First-principles data

Q: What does rev-vdW-DF2 give for the band of the Si-O stretch of OH bonded to Si (mixed with the motion of the slab's own bonds; 2 modes per cell) at the reacting site after the step O-MoCl4* + SiH4 → O-MoHCl3* + SiH3Cl (earlier: MoCl5 binds at O-H and loses Cl as HCl) on α-cristobalite SiO₂(101) surface with 4.9 single silanol groups per nm² (supercell cross-section 1.6 nm²) (remark: the product may have lower forms)?
A: The mean length of the stretching bonds is 1.635 Å.